First-principles data

Q: What does r²SCAN+rVV10 give for orthorhombic AlScTe3 (Cmc21) (no spin)?
A: The density ρ is 4.81 g/cm³ and the cohesive energy is 4.08 eV/atom.

Q: What does r2SCAN meta-GGA give for orthorhombic Ga2N4SiZn (Pmn21)?
A: The density ρ is 5.55 g/cm³, the energy relative to competing phases is 1 meV/atom and the cohesive energy is 4.68 eV/atom.

Task: estimate the LAK result for Cs2RbK6P3 (P-3m1).
Answer: density ρ 2.51 g/cm³ and energy relative to competing phases 1 meV/atom

Q: What does r2SCAN meta-GGA give for orthorhombic terbium(III) hydride (TbH3) (Pmmn)?
A: The density ρ is 7.53 g/cm³ and the energy relative to competing phases is 53 meV/atom.
In experiments on TbH3 (hexagonal, P-3c1), the density is 6.81 g/cm³.

Task: estimate the r²SCAN+rVV10 result for triclinic Cu3O14P4Pd (P-1).
Answer: density ρ 4.19 g/cm³, energy relative to competing phases 10 meV/atom and cohesive energy 5.02 eV/atom

Task: estimate the r2SCAN meta-GGA result for InZr3N5 (Cm).
Answer: density ρ 6.27 g/cm³, energy relative to competing phases 80 meV/atom and cohesive energy 6.17 eV/atom

Task: estimate the r2SCAN meta-GGA result for monoclinic La2O4Si (Pm).
Answer: density ρ 5.59 g/cm³, energy relative to competing phases 117 meV/atom and cohesive energy 6.69 eV/atom

Q: What does r2SCAN meta-GGA give for cubic BHoRh3 (Pm-3m)?
A: The density ρ is 11.18 g/cm³, the energy relative to competing phases is -53 meV/atom and the total DOS at the Fermi energy is 0.62 per eV per atom.

Q: What does r²SCAN+rVV10 give for orthorhombic In2O2Sn (Cmcm)?
A: The density ρ is 6.77 g/cm³, the energy relative to competing phases is 151 meV/atom, the cohesive energy is 4.01 eV/atom and the total DOS at the Fermi energy is 0.11 per eV per atom.

Q: What does r2SCAN meta-GGA give for NiPd2Au2 (C2/m)?
A: The density ρ is 14.47 g/cm³, the energy relative to competing phases is 76 meV/atom, the cohesive energy is 3.95 eV/atom and the total DOS at the Fermi energy is 0.62 per eV per atom.

Q: What does r2SCAN meta-GGA give for triclinic BaTe6W2Zn (P1)?
A: The density ρ is 6.88 g/cm³, the energy relative to competing phases is 98 meV/atom, the cohesive energy is 3.82 eV/atom and the total DOS at the Fermi energy is 0.15 per eV per atom.

Task: estimate the r2SCAN meta-GGA result for tetragonal InNTa (I4/mmm).
Answer: density ρ 11.20 g/cm³, energy relative to competing phases 227 meV/atom and cohesive energy 5.73 eV/atom

Q: What does r²SCAN+rVV10 give for tetragonal As2CuSb (I-42d)?
A: The density ρ is 5.83 g/cm³, the cohesive energy is 3.20 eV/atom and the total DOS at the Fermi energy is 0.089 per eV per atom.

Task: estimate the r2SCAN meta-GGA result for pyrochlore Cd2O7Ru2.
Answer: density ρ 6.88 g/cm³ and cohesive energy 4.36 eV/atom

Task: estimate the r²SCAN+rVV10 result for trigonal AgGaPo2 (P3m1).
Answer: density ρ 7.29 g/cm³, energy relative to competing phases 145 meV/atom, cohesive energy 2.76 eV/atom and total DOS at the Fermi energy 0.30 per eV per atom

Q: What does r²SCAN+rVV10 give for Y2Cr2S5 (Pna21)?
A: The density ρ is 4.10 g/cm³, the energy relative to competing phases is 25 meV/atom and the cohesive energy is 5.23 eV/atom.

Task: estimate the r2SCAN meta-GGA result for cubic BIr6Zr2 (Fm-3m).
Answer: density ρ 17.01 g/cm³, energy relative to competing phases -130 meV/atom, cohesive energy 7.57 eV/atom and total DOS at the Fermi energy 0.36 per eV per atom

Task: estimate the r2SCAN meta-GGA result for Cu3GaO3 (Immm).
Answer: density ρ 4.67 g/cm³, energy relative to competing phases 198 meV/atom and cohesive energy 4.18 eV/atom

Task: estimate the r2SCAN meta-GGA result for TiTaCr (Cmcm).
Answer: density ρ 9.85 g/cm³, energy relative to competing phases 64 meV/atom, cohesive energy 5.32 eV/atom and total DOS at the Fermi energy 0.59 per eV per atom

Q: What does r2SCAN meta-GGA give for monoclinic GeInN3Zn (P21)?
A: The density ρ is 6.44 g/cm³, the energy relative to competing phases is 34 meV/atom and the cohesive energy is 3.91 eV/atom.

Q: What does r²SCAN+U+rVV10 give for monoclinic I5VY (C2/m)?
A: The density ρ is 4.83 g/cm³ and the energy relative to competing phases is 23 meV/atom.

Q: What does r²SCAN+rVV10 give for NiAuO2(NO3) (Cmme)?
A: The density ρ is 5.86 g/cm³, the energy relative to competing phases is 130 meV/atom and the cohesive energy is 3.88 eV/atom.

Task: estimate the r2SCAN meta-GGA result for monoclinic Ba2IrO6Sr (C2/m).
Answer: density ρ 6.88 g/cm³, energy relative to competing phases -58 meV/atom and cohesive energy 5.30 eV/atom

Task: estimate the r2SCAN meta-GGA result for monoclinic IrO3Ru (P21/m).
Answer: density ρ 9.46 g/cm³, energy relative to competing phases 349 meV/atom, cohesive energy 5.05 eV/atom and total DOS at the Fermi energy 0.36 per eV per atom

Task: estimate the r²SCAN+rVV10 result for monoclinic GeMoO5 (Cc).
Answer: density ρ 5.43 g/cm³, energy relative to competing phases 71 meV/atom, cohesive energy 5.41 eV/atom and total DOS at the Fermi energy 0.06 per eV per atom

Q: What does r²SCAN+rVV10 give for monoclinic Ni2Sb2Te5 (C2/m)?
A: The density ρ is 7.14 g/cm³, the energy relative to competing phases is 69 meV/atom, the cohesive energy is 3.25 eV/atom and the total DOS at the Fermi energy is 0.42 per eV per atom.

Task: estimate the r2SCAN meta-GGA result for ReCoCu2AuGe (P1).
Answer: density ρ 12.87 g/cm³, energy relative to competing phases 74 meV/atom, cohesive energy 4.54 eV/atom and total DOS at the Fermi energy 0.37 per eV per atom

Q: What does r2SCAN meta-GGA give for chalcopyrite ZnGeAs2 (I-42d)?
A: The density ρ is 5.30 g/cm³, the energy relative to competing phases is -61 meV/atom and the cohesive energy is 3.00 eV/atom.
Measurements on it find a density of 5.32 g/cm³ (chalcopyrite).

Task: estimate the r²SCAN+U result for maricite-type AgMnO4V.
Answer: density ρ 5.26 g/cm³ and energy relative to competing phases 11 meV/atom

Task: estimate the r2SCAN meta-GGA result for orthorhombic B3Ba2ClO9Sr3 (C2221).
Answer: density ρ 4.42 g/cm³, energy relative to competing phases 4 meV/atom and cohesive energy 6.12 eV/atom

Task: estimate the r²SCAN+U result for trigonal Co2F6Na (P312).
Answer: density ρ 3.72 g/cm³ and energy relative to competing phases 28 meV/atom

Task: estimate the r²SCAN+U result for monoclinic La2NiO5 (Pc).
Answer: density ρ 6.55 g/cm³, energy relative to competing phases 73 meV/atom and total DOS at the Fermi energy 0.18 per eV per atom